Formula; Symmetry; System; experiment; Method; Remark; Result
Zn8Ge8Sb15Se; C2; -; -; HSEsol; -; "mass density 5.66 g/cm^3; signed distance to the hull of all other phases (positive above) 70 meV/atom"
Cu5SiO4; P21/c; -; -; the study of doping limits (r2SCAN, against HSE06's band edges); -; "n-type doping limit below the conduction band minimum 0.05 eV; p-type doping limit above the VBM -0.16 eV"
RuPS; P21/c; -; -; HSE06; -; calculated minimum direct energy gap 1.83 eV
TlScTe2(0001) surface; R-3m; -; -; r2SCAN; may be polar; surface energy per unit area 0.56 J m-2
corundum-type Mg4Ta2O9; -; -; -; r2SCAN, without spin-orbit coupling, over all directions; -; average electron effective mass 1.42 m0
Ti2Cu3(110) surface; P4/nmm; -; -; r2SCAN; -; surface energy per unit area 1.88 J m-2
gamma-TeO2; -; -; TeO2 (P41212): formation enthalpy = -77.1 kcal/mol (298 K); HSE06; -; E_f -0.94 eV/atom
Li2Nb4O11; C2/c; -; -; HSE06; -; calculated energy band gap 4.13 eV
MgCd2Se2S; Cmc21; zinc interstitial; -; r2SCAN; -; "binding energy E_b of one inserted Zn atom -2.10 eV; single-Zn insertion potential -1.05 V; ΔV_rel(Zn_i) 15.9 Å^3; change in total magnetic moment of the cell on adding one Zn atom 0.00 Bohr magnetons"
CdSe(001) surface; P4/nmm; -; CdSe (P63mc): ionisation energy = 6.65 eV; r2SCAN+rVV10; -; valence band maximum below the vacuum level 6.33 eV
LaCdAsO; P4/nmm; (102) surface; -; r2SCAN+rVV10; -; surface energy per unit area 0.81 J m-2
ZnSiAsP; I212121; -; -; derived from HSE06, and from the study of doping limits (r2SCAN, against HSE06's band edges); -; doping-limit window width 1.90 eV
Ba4Mg; I4/mmm; -; -; r2SCAN; the magnetic order is undecided; "largest local moment 0.11 Bohr magnetons; magnetisation μ_0M 0.00 T; Fermi-level spin polarization magnitude 38 %"
Ti2PSe2; R-3m; -; -; rev-vdW-DF2; -; magnetization M 0.00 Bohr magnetons per atom
NaSr9Fe5Mo5O30; C2; -; -; r2SCAN+U; -; "mass density 5.56 g/cm^3; signed distance to the hull of all other phases (positive above) 20 meV/atom"
Cs2ZrO3; Cmcm; -; -; HSE06; -; cell volume per atom 21.9 Å^3/atom
GdMn3V4O12; Im-3; -; -; r2SCAN; -; E_f -2.62 eV/atom
MgGa2SiN4; Pmn21; -; -; r2SCAN+rVV10; -; magnetization M 0.00 Bohr magnetons per atom
SrPtIn6; P4/mmm; -; -; r2SCAN+rVV10; -; magnetization M 0.00 Bohr magnetons per atom
MgAl2S4; R-3m; -; -; the study of doping limits (r2SCAN+rVV10, against HSE06's band edges); -; "n-type doping limit below the conduction band minimum 0.67 eV; p-type doping limit above the VBM 1.09 eV"
Mg2InSbN4(010) surface; Pmn21; -; -; band alignment in G0W0 (on r2SCAN's bands); -; "E_vac − E_VBM (G0W0, lowest-energy surface) 6.25 eV; G0W0 electron affinity 3.70 eV"
CsAlSe2(010) surface; C2/c; -; -; the study of adsorption in HSE06+D4 (starting from r2SCAN+rVV10's structures); -; hydrogen adsorption energy E_ads at the HSE06-D4 level 2.05 eV
Ba2ScIrO6; Fm-3m; neutral vacant oxygen site; -; r2SCAN with the RPA's correction; -; RPA-corrected E_f(V_O) 3.84 eV
Ba2Y2O5; C2/m; lithium at the yttrium position; -; r2SCAN, against HSE06's band edges; -; deepest defect transition level, from the nearer of the VBM and CBM 1.46 eV
CuNbTe2(10-1) surface; P21/m; -; -; r2SCAN+rVV10; -; surface energy per unit area 0.40 J m-2
GaAsO4; Cmmm; -; GaAsO4 (P3121): formation enthalpy = -240.6 kcal/mol (298 K); r2SCAN; -; E_f -1.61 eV/atom
ScU4N5; I4/mmm; -; -; r2SCAN; -; E_f -1.61 eV/atom
Fe3Pd8; C2/m; -; -; r2SCAN; -; compression modulus 184 GPa
CoAl7W8O32; Cm; -; -; r2SCAN+U; -; calculated energy band gap 1.83 eV
ScRhTe; F-43m; (100) surface; -; r2SCAN; -; surface energy per unit area 1.17 J m-2
Ba2ZnO3; C2/c; -; -; the study of doping limits (r2SCAN, against HSE06's band edges); -; p-type doping limit above the VBM 0.46 eV
corundum-type Ti2O3; -; -; density = 4.6 g/cm³ (hexagonal, theoretical density), cohesive energy = 6.666 eV per atom; r2SCAN; -; "mass density 4.63 g/cm^3; signed distance to the hull of all other phases (positive above) -21 meV/atom; E_coh per atom 6.73 eV/atom; density of states at the Fermi level 0.21 per eV per atom"